{"compound": "Mg2PdAl", "space_group": "P63/mmc", "method": "HSE06", "calculated band gap Eg [eV]": 0.00}
{"compound": "Ti2SeS", "space_group": "P-6m2", "system": "3 + 3 superlattice", "method": "PBEsol", "volume per atom [Å³/atom]": 15.4}
{"compound": "B2 MoW", "space_group": "Pm-3m", "system": "1 + 1 superlattice", "method": "LDA", "θD from the mean sound velocity [K]": 415.0}
{"compound": "LaYOs4", "space_group": "Pmma", "system": "2 + 2 superlattice", "method": "r2SCAN", "density of states N(E) averaged over approximately EF ± 0.4 eV [states/eV per atom]": 0.973, "VRH shear modulus G [GPa]": 21.26, "Hill Young's modulus EH [GPa]": 61.57, "νH": 0.448, "vL (polycrystal) [km s⁻¹]": 3.913, "transverse wave speed cT in a polycrystalline solid [km s⁻¹]": 1.203}
{"compound": "Zr3Ru2Ir", "space_group": "P4/mmm", "method": "SevenNet-0 (machine-learned potential)", "E_form [eV per atom]": -0.68}
{"compound": "IrSnSe", "space_group": "P21/c", "method": "evGW@r2SCAN", "calculated band gap Eg [eV]": 1.07}
{"compound": "CdSnSe", "space_group": "Cmme", "method": "PET-OMat-S (machine-learned potential)", "volume per atom [Å³/atom]": 27.6}
{"compound": "HfNi4Hg", "space_group": "F-43m", "method": "HSE06", "volume per atom [Å³/atom]": 13.2}